Calculated properties

Lu-Pd-In compound Lu₂Pd₂In (space group P4/mbm), r2SCAN structure; LAK; mean Fermi velocity 5.38 ×10⁵ m/s
free-standing (001) slab of monoclinic (P21/c) Hf₀.₅Zr₀.₅O₂ with 4 cation layers, Hf and Zr in alternate planes, with 2 H2O taken up on each face per 27 Å² cell; HSE06 on r2SCAN+rVV10 geometries (remark: this method missed its lab check; sensitive to the arrangement of H; the k-mesh can miss a band edge); ionisation energy (from the bulk band edge, face with the higher vacuum level) 7.13 eV; ionisation energy (from the bulk band edge, face with the lower vacuum level) 6.95 eV
rearranged form of amorphous SiO2 with F, one impact of a neutral 35 eV Ar atom, incident along the normal, aimed at a point 0.1 Å from the middle of the widest gap between the top atoms, on a line that passes 1.84 Å from F 0.5 Å below the top and 1.56 Å from O 1.2 Å below the top, slab at 0 K; r2SCAN molecular dynamics (remark: not checked against measurements; one trajectory, not a mean; a learned potential made the glass); number of the slab's bonds left broken 0.00
scandium trialuminide (space group Pm-3m), vacancy-mediated migration of zinc, on Al's site, paired with a vacancy of Al; PBEsol on r2SCAN geometries (remark: not checked against measurements); solute-vacancy binding energy (positive if they attract) -0.04 eV
titanium in place of an tantalum atom in amorphous Ta₄N₅, mean over sites; PBEsol on r2SCAN geometries (remark: not checked against measurements; a learned potential made the glass; some hops don't start from their lowest state; sites were chosen for an easy hop of the host's atom); binding energy to a neighbouring Ta vacancy (positive if they attract) -0.16 eV; barrier to hop into a neighbouring Ta vacancy 0.81 eV; activation energy of the vacancy hop relative to Ta's own (barrier difference less binding) -0.22 eV
otherwise H-covered Ge(110), reaction SiH2Cl* → SiH* + HCl(g) (elimination from an adsorbed fragment; the group's Cl leaves with one of its own H atoms) at two bonded surface atoms (Ge-SiH2Cl and Ge-H), 1.36 nm² cell; rev-vdW-DF2//r2SCAN+rVV10 (remark: not checked against measurements); activation barrier 2.29 eV; reverse barrier (from the adsorbed products) 0.15 eV; overall barrier (largest rise from any state to a later one, desorption included) 2.43 eV
an isolated pair of neutral Mg and Rh atoms, lowest electronic state found, relative to the separate atoms; scalar-relativistic r2SCAN (remark: not checked against measurements); interaction energy (0.2 Å apart) 9898.9 eV; interaction energy (0.25 Å apart) 6071.9 eV; interaction energy (0.3 Å apart) 3969.1 eV; interaction energy (0.35 Å apart) 2746.2 eV; interaction energy (0.4 Å apart) 1976.3 eV; interaction energy (0.45 Å apart) 1430.1 eV
the reaction CC(O)O* → CO2* + C* on Mo(110); harmonic transition-state theory on optB88-vdW//rev-vdW-DF2 (remark: the same calculation in rev-vdW-DF2 missed its lab check on barriers); log10 of the forward rate constant in s⁻¹ (200 °C) 3.5; log10 of the forward rate constant in s⁻¹ (300 °C) 5.4; log10 of the forward rate constant in s⁻¹ (400 °C) 6.7; log10 of the backward rate constant in s⁻¹ (300 °C, per site at unit coverages) 0.6
free-standing HfO₂ slab (parent phase: polar orthorhombic Pca21, orientation: (101), cation layers: 8), polar axis c, 1×2 cell, with 3 × (OH⁻ added on the positive face and H⁺ added on the negative face) per 73 Å² cell; r2SCAN+rVV10 (remark: not checked against measurements); mean bond length in cation layer 7 (counted from the polarization's positive face) 2.123 Å; mean bond length in cation layer 8 (counted from the polarization's positive face) 2.046 Å
dissociative attachment process e + YOBr → Br⁻ + YO in the gas phase; CCSD(T)//ωB97X-D3(BJ) (remark: not checked against measurements); thermochemical threshold energy at 0 K 0.77 eV
(401)-oriented ruthenium aluminide surface (space group Pm-3m), unreconstructed, vicinal to Al-ended (100), lowest-energy edge termination in PBEsol at midway chemical potentials, whose least coordinated atom is Al with 6 neighbours, with 0.5 more Al atoms per period than the crystal and its terraces would have; r2SCAN+rVV10 on rescaled PBEsol geometries (remark: not checked against measurements); surface energy (chemical potentials midway between the pure elements' limits) 1.94 J/m2
bare monoclinic WO3(001), ligand transfer O* + Hhfac → O-H* + hfac*, which hands hfac to a top W atom (originally bonded to 5 O), 1.08 nm² cell; ωB97M-V//r2SCAN+rVV10 (remark: not checked against measurements); adsorption energy before reaction (negative if bound) -1.04 eV
pristine p(2×2)-reconstructed Si(100) with buckled dimers, C atom (bonded to H and 2 C, and to Si of the surface; one of 2 alike) of intact adsorbed aniline, coverage 0.85 per nm²; r2SCAN ΔSCF on r2SCAN+rVV10 geometries; core-level C 1s binding energy (from the vacuum level of the adsorbate-free surface, calibrated to one measured line) 289.78 eV
a-InGaZnO₄ at a low density of 4.75 g/cm³, O atom (neighbours Ga at 1.81 Å (which has 4 O), Ga at 1.86 Å (4 O), In at 2.08 Å (5 O)), defect-free, quenched sample 4; r2SCAN (remark: not checked against measurements; a learned potential made the glass); initial-state O 1s binding-energy shift (relative to its element's mean in the defect-free film) 0.33 eV
wurtzite AlN with Be on 4.17% of the cation sites and Hf on 4.17% of the cation sites, stress-free, one quasi-random Al44Be2Hf2N48 cell, lowest unconstrained path found for polarization reversal in 48 formula units; HSE06 on r2SCAN+rVV10 geometries; calculated band gap (at the transition state) 4.78 eV
AsH₃ on hydroxylated anatase TiO₂(001) with 4.7 terminal OH per nm², coverage 0.78 per nm², intact; ωB97M-V//r2SCAN+rVV10 (remark: not checked against measurements; the real surface's reconstruction is left out); adsorption energy (negative if bound) -0.32 eV
tetragonal rutile tin dioxide, substitutional magnesium on the tin site (Mg_Sn), charge -1, spin 1/2, about Cs symmetry, nucleus: Sn with 6 O at 1.99 to 2.17 Å, 2.17 Å from the atom with the most spin; DD-PBE0 on HSE06 geometries (remark: the isotropic part lacks core polarization); isotropic ¹¹⁹Sn hyperfine coupling a 106 MHz; axial ¹¹⁹Sn hyperfine coupling b (A∥ = a + 2b) 5.98 MHz
gas-phase reaction CoCp2 → Co + [CH]1[CH][CH][CH]([CH]2[CH][CH][CH][CH]2)[CH]1; ωB97M-V//PBE0-D3(BJ) (remark: this method missed its lab check on main-group barriers; the saddle lies below the separated products; spin-contaminated; a ground state's spin is unsure; a bond opens before this saddle, over an unknown barrier; the products need a change of spin); activation enthalpy at 298 K (one step) 294.6 kJ/mol
gas-phase dissociation Ta(NMe2)5 → Ta(NMe2)4 + NMe2; B2GP-PLYP-D3(BJ)//ωB97X-D3(BJ) (remark: not checked against measurements); bond dissociation energy at 0 K 3.05 eV
amorphous indium gallium zinc oxide with an atomic ratio of In:Ga:Zn = 4:2:3, O atom (bonded to 1 In and 2 Ga at 1.84 to 2.20 Å), defect-free, quenched sample 3; LAK on r2SCAN geometries (remark: such values missed their lab check; a learned potential made the glass); quadrupole coupling C_Q of ¹⁷O 4.67 MHz
amorphous indium gallium zinc oxide with an atomic ratio of In:Ga:Zn = 1:1:2, In atom (neighbours O at 2.02, 2.05, 2.12 and 2.15 Å; nearest metal Zn at 3.14 Å; 3.97 Å from the defect) at an O vacancy holding one H (charge 0; as H on metal; the missing O was bonded to 2 Ga and 1 Zn; nearest metals Ga at 1.9 Å, Zn at 2.5 Å, Ga at 2.7 Å, Zn at 3.1 Å and Zn at 3.2 Å); HSE06 on r2SCAN geometries (remark: not checked against measurements; a learned potential made the glass; this method's Ga and In couplings were 30 to 70% too small in two measured radicals; the isotropic part lacks core polarization; this form is never the stable one in HSE06); isotropic ¹¹⁵In hyperfine coupling 48.3 MHz; principal ¹¹⁵In hyperfine value (smallest in size) 46.5 MHz; principal ¹¹⁵In hyperfine value (middle in size) 47.0 MHz; principal ¹¹⁵In hyperfine value (largest in size) 51.3 MHz
diffusion of the Si vacancy along the (103)[010] symmetric tilt grain boundary in C11b MoSi2; RPBE (remark: not checked against measurements); segregation energy from the same defect in bulk MoSi2 (negative if bound) -1.78 eV
cobalt aluminide (space group Pm-3m), decohesion between adjacent (111) planes, cut between atomic planes 0.81 Å apart, with Al outermost on one side and Co on the other; r2SCAN (remark: r2SCAN probably overstates the clean faces' magnetism); largest atomic magnetic moment (at a rigid opening of 2.6 Å) 1.63 μB; largest atomic magnetic moment (at a rigid opening of 3.6 Å) 1.65 μB; largest atomic magnetic moment (rigidly separated, far apart) 1.64 μB
YPdSi (yttrium palladium silicide) (space group Pmmn), r2SCAN structure, axes a < c < b; PBEsol; ballistic conductance per area (across the (001) plane) 0.201 ×10¹⁵ S/m²; ballistic conductance per area (across the (100) plane) 0.382 ×10¹⁵ S/m²; ballistic conductance per area (across the (010) plane) 0.295 ×10¹⁵ S/m²; ballistic conductance per area (across the (110) plane) 0.369 ×10¹⁵ S/m²; ballistic conductance per area (across the (101) plane) 0.346 ×10¹⁵ S/m²; ballistic conductance per area (across the (011) plane) 0.243 ×10¹⁵ S/m²
beta-silicon nitride, nitrogen vacancy defect neighboring substitutional oxygen on the nitrogen site (Vac_N–O_N), in its lowest form at each charge; r2SCAN (remark: the supercell may bias an open shell's anisotropy; not checked against measurements); lowest principal value of the elastic dipole (positive if it expands the crystal) (charge -1, Fermi level at the valence band top) -10.5 eV; middle principal value of the elastic dipole (positive if it expands the crystal) (charge -1, Fermi level at the valence band top) 1.7 eV; highest principal value of the elastic dipole (positive if it expands the crystal) (charge -1, Fermi level at the valence band top) 12.0 eV
gas-phase dissociative electron attachment e⁻ + NMe → N + CH3⁻; CCSD(T)//ωB97X-D3(BJ) (remark: not checked against measurements); thermochemical threshold energy at 0 K 2.95 eV
gaseous AlMe(AsH3), name: (arsine)(methyl)aluminium; ωB97M-V without VV10//ωB97X-D3(BJ) (remark: not checked against measurements); mean static electronic polarizability 14.9 Å³
H at an interstitial site in amorphous In-Ga oxide (In:Ga = 1:1 at. ratio); DD-PBE0 (remark: a learned potential made the glass; not checked against measurements); standard deviation over sites of the transition level (+1/-1, counting only the hydride at -1) 0.16 eV
gas-phase dissociative ionization e⁻ + MgCl(NMe2) → MgCl⁺ + NMe2 + 2 e⁻; r2SCAN-D4//ωB97X-D3(BJ) (remark: not checked against measurements); thermochemical threshold energy at 0 K 10.33 eV
single Pd atom on freestanding pristine monolayer ZrS₂ in the 1T phase, at the transition state for passing through; r2SCAN+rVV10; distance from the sheet's mid-plane 0.00 Å; Bader charge of Pd -0.20 e; Hirshfeld moment of Pd 0.00 μB; net spin moment 0 μB; shortest Pd-S distance 2.37 Å; shortest Pd-Zr distance 2.50 Å
polar orthorhombic (Pca21) Hf0.5Zr0.5O2 with Sr on 6.25% of the cation sites and compensating vacancies on 3.12% of the O sites, (111) film at +2% biaxial strain, one quasi-random Hf15Zr15Sr2O62 cell, single domain, axis 1 the long one and 3 along the polarization as counted from fluorite; LDA (remark: not checked against measurements); elastic constant C44 71 GPa; elastic constant C55 57 GPa; elastic constant C66 74 GPa
Pt (space group Fm-3m), F migration by the interstitial mechanism; r2SCAN+rVV10 + harmonic transition-state theory on rescaled r2SCAN geometries and vibrations (remark: not checked against measurements; run without spin, though r2SCAN would give the crystal moments; most of the impurity would be trapped at vacancies, so a measured diffusivity would be lower); log10 of the diffusivity in m²/s (100 °C) -15.9; log10 of the diffusivity in m²/s (400 °C) -11.6; log10 of the diffusivity in m²/s (800 °C) -9.6; activation energy of diffusion (Arrhenius slope at 400 °C) 0.71 eV; log10 of the diffusion prefactor D0 in m²/s (400 °C) -6.3